Simulation summary

Compound	Space group	Case	Method	Remark	Result
Au2 Sr1	No. 191	-	vdW-DF	-	calculated band gap 0.00 eV
C<sub>16</sub>H<sub>8</sub>F<sub>6</sub>O<sub>6</sub>S<sub>2</sub>	No. 2	at p = 0.5 GPa	HSE06+D3	doubtful	electron effective mass 2.86 m0
MnNi6Hg	P-6m2	on the lattice of MnNi6Zn	r2SCAN-L	-	calculated band gap 0.00 eV
Ag3 K1 S2 Se2 Zr1	No. 35	under biaxial strain of +1% in the (001) plane	r2SCAN0	-	calculated minimum direct band gap 3.828 eV
Hg2 Sn1 Te4 Zn1	No. 160	-	LDA	-	calculated band gap 0.34 eV
K2CdSiTe4	Fmm2	-	DD-PBE0+SOC	-	calculated band gap 1.31 eV
Al1 Ca1 Ir1 Ti1	No. 129	under biaxial strain of -1% in the (110) plane	r²SCAN	-	lattice parameter a 4.624 Å; lattice parameter c 6.409 Å; density ρ 7.446 g cm⁻³; ⟨d<sub>NN</sub>⟩ 2.743 Å; shortest Ti–X distance (X in the first shell) 2.714 Å; maximum first-shell bond length around titanium 2.856 Å
Mn1 O6 Pt3	No. 65	-	r2SCAN+rVV10	not the ground state	largest local magnetic moment (spin contribution) 4.385 μB
Al3 As3 Ga1 P1	No. 8	-	r²SCAN	-	calculated minimum direct band gap 2.035 eV
B2 CoSi	-	spin polarisation off	rVV10	-	mean atomic volume 10.8 Å³ per atom
Ac1 La1 Se1 Te3 Tl2	No. 12	under biaxial strain of +1% in the (001) plane	HSE	-	lattice parameter a 16.36 Å; b lattice parameter 9.437 Å; lattice parameter c 9.724 Å; density ρ 6.639 g cm⁻³; ⟨d<sub>NN</sub>⟩ 3.239 Å; shortest Te–X distance (X in the first shell) 3.250 Å
Fe2 Ir3	No. 12	moments aligned ↑↑↓	WC	-	density of states N(E) averaged over approximately E<sub>F</sub> ± 0.4 eV 1.126 states/eV per atom; spin polarization ratio near the Fermi energy -5.83 %; largest local magnetic moment (spin contribution) 2.502 μB; energy referenced to the calculation started from parallel spins -13.23 meV per Fe atom